Calculated properties

glassy InGaZnO4, O atom (bonded to 1 In and 2 Ga; 3.57 Å from the defect) at an O vacancy holding one H (charge -1; as H on metal; the missing O was bonded to 2 In and 2 Zn; nearest metals Zn at 1.8 Å, Zn at 2.0 Å, In at 2.1 Å, In at 2.6 Å and Zn at 3.8 Å) / LAK on r2SCAN geometries (remark: such values missed their lab check; a learned potential made the glass; it may ionize in a larger cell; metals trap two of the electrons, and in HSE06 such forms are almost never as stable as charge +1) / quadrupole coupling C_Q of ¹⁷O 4.72 MHz
amorphous In-Ga-O with In:Ga = 1:5, O atom (bonded to 3 Ga; 3.46 Å from the defect) at interstitial H (charge -1; as a hydroxyl; nearest metals Ga at 2.2 Å, Ga at 2.3 Å, Ga at 2.3 Å, Ga at 2.6 Å and Ga at 2.7 Å) / LAK on r2SCAN geometries (remark: such values missed their lab check; a learned potential made the glass; metals trap two of the electrons, and in HSE06 such forms are almost never as stable as charge +1; includes a lasting rearrangement of the glass) / quadrupole coupling C_Q of ¹⁷O 4.32 MHz
amorphous In-Ga-O with In:Ga = 1:2, O atom (bonded to 1 In and 2 Ga at 1.86 to 2.08 Å), undefected host, quenched structure no. 4 / LAK on r2SCAN geometries (remark: such values missed their lab check; a learned potential made the glass) / quadrupole coupling C_Q of ¹⁷O 3.95 MHz
a-InGaZnO (In:Ga:Zn = 1:3:6), O atom (bonded to 2 Ga and 1 Zn; 3.78 Å from the defect) at an O vacancy holding one H (charge +1; as H on metal; the missing O was bonded to 1 In, 1 Ga and 2 Zn; nearest metals Zn at 1.9 Å, Zn at 2.0 Å, Ga at 2.4 Å, In at 2.4 Å and Zn at 2.9 Å) / LAK on r2SCAN geometries (remark: such values missed their lab check; a learned potential made the glass) / quadrupole coupling C_Q of ¹⁷O 5.43 MHz